Simulation summary

formula	symmetry	system	functional	remark	result
Al2CuAgSe4	I-42m	Si substitutional on Al	r2SCAN with HSE06 band edges	-	300 K emission peak width (FWHM) for capture of a VBM hole by the 0 charge state 0.34 eV
GaLaSrO4	I4mm	Ga vacancy	r2SCAN with HSE06 band edges	-	photoluminescence linewidth at 300 K for recombination of a conduction-band electron with the defect in charge state -2 0.51 eV
columbite-type V2MgO6	-	O vacancy, 8d site (0.08, 0.12, 0.6)	r2SCAN with HSE06 band edges	further charges may be stable	300 K emission peak width (FWHM) for capture of a VBM hole by the +1 charge state 0.60 eV
xenotime-type ScPO4	-	Zr substitutional on Sc	r2SCAN with HSE06 band edges	-	300 K emission peak width (FWHM) for capture of a VBM hole by the 0 charge state 0.63 eV
8H-SiC	P63mc	B substitutional on Si, Wyckoff position 2b at (1/3, 2/3, 0.75)	DD-RSH-CAM	further charges may be stable	photoluminescence linewidth at 300 K for recombination of a conduction-band electron with the defect in charge state 0 0.69 eV
α-V2Zn2O7	C2/c	Mo substitutional on vanadium	r2SCAN with HSE06 band edges	further charges may be stable	300 K emission peak width (FWHM) for capture of a VBM hole by the 0 charge state 0.56 eV
ordered Sr0.75Ca0.25HfO3	Pm	Nb substitutional on Hf, 2c site (0.49, 0.25, 0.97)	r2SCAN with HSE06 band edges	further charges may be stable	300 K emission peak width (FWHM) for capture of a VBM hole by the 0 charge state 0.71 eV
Ba3GeO5	I4/mcm	O vacancy, site 4c at 0 0 0	r2SCAN with HSE06 band edges	further charges may be stable; The perfect crystal gains by a distortion that a defect or a carrier set off in another calculation, so it is probably unstable at 0 K, and these numbers are for the undistorted form	300 K emission peak width (FWHM) for capture of a VBM hole by the +1 charge state 0.52 eV
epsilon-Bi2O3	-	S substitutional on O, 8e site (0.13, 0.06, 0.83)	r2SCAN with HSE06 band edges	-	photoluminescence linewidth at 300 K for recombination of a conduction-band electron with the defect in charge state +3 0.57 eV
Rb2Se2	P-62m	Sb on Se's site, site 4h at 1/3 2/3 0.2	r2SCAN+rVV10 with HSE06 band edges	-	300 K emission peak width (FWHM) for capture of a VBM hole by the -1 charge state 0.31 eV
MgNa6S4	P63mc	P substitutional on S, Wyckoff position 2b at (1/3, 2/3, 0.06)	r2SCAN with HSE06 band edges	-	300 K emission peak width (FWHM) for capture of a VBM hole by the -1 charge state 0.45 eV
2H-WSe2	P63/mmc	W on the Se site	hybrid DFT (HSE06)	-	photoluminescence linewidth at 300 K for recombination of a conduction-band electron with the defect in charge state +1 0.16 eV
ordered Ga0.25Al0.75N	P-43m	N vacancy	r2SCAN with HSE06 band edges	-	photoluminescence linewidth at 300 K for recombination of a conduction-band electron with the defect in charge state +2 0.61 eV
TiLiF5	C2/c	Ta substitutional on Ti	r2SCAN with HSE06 band edges	further charges may be stable	300 K emission peak width (FWHM) for capture of a VBM hole by the 0 charge state 0.82 eV
ordered AgGa0.5Al0.5Se2	I-4	Ga on the Ag site, on the 2a site, fractional coordinates 0, 0, 0	r2SCAN+rVV10 with HSE06 band edges	further charges may be stable	300 K emission peak width (FWHM) for capture of a VBM hole by the +1 charge state 0.39 eV
CuYTe2	P3m1	Te vacancy, Wyckoff position 1b at (1/3, 2/3, 0.75)	r2SCAN+rVV10 with HSE06 band edges	further charges may be stable	photoluminescence linewidth at 300 K for recombination of a conduction-band electron with the defect in charge state +2 0.28 eV
CaTe2O5	P21/c	F substitutional on O, 4e site (0.48, 0.61, 0.09)	r2SCAN with HSE06 band edges	further charges may be stable	300 K emission peak width (FWHM) for capture of a VBM hole by the -1 charge state 0.65 eV
As2O5	P212121	N on O's site, site 4a at 0.21 0.22 0.25	r2SCAN with HSE06 band edges	-	300 K emission peak width (FWHM) for capture of a VBM hole by the -1 charge state 0.68 eV
ScSb3Te6	R-3m	Sc vacancy	r2SCAN+rVV10 with HSE06 band edges	-	300 K emission peak width (FWHM) for capture of a VBM hole by the 0 charge state 0.27 eV
coesite (SiO2)	-	B substitutional on Si, 8f lattice site located at 0.22, 0.41, 0.46	r2SCAN with HSE06 band edges	further charges may be stable	photoluminescence linewidth at 300 K for recombination of a conduction-band electron with the defect in charge state 0 0.94 eV
SrZn2As2O8	P21/c	F substitutional on O, 4e site (0.42, 0.21, 0.57)	r2SCAN with HSE06 band edges	-	300 K emission peak width (FWHM) for capture of a VBM hole by the -1 charge state 0.68 eV
FeSi4As4	P1	Ge substitutional on As, on the 1a site, fractional coordinates 0.33, 0.23, 0.77	r2SCAN with HSE06 band edges	further charges may be stable	photoluminescence linewidth at 300 K for recombination of a conduction-band electron with the defect in charge state 0 0.19 eV
2H-MoS2	P63/mmc	interstitial Co	r2SCAN+rVV10 with HSE06 band edges	-	300 K emission peak width (FWHM) for capture of a VBM hole by the -1 charge state 0.17 eV
TiSe2O6	P21/c	Nb substitutional on Ti	r2SCAN with HSE06 band edges	further charges may be stable	300 K emission peak width (FWHM) for capture of a VBM hole by the 0 charge state 0.64 eV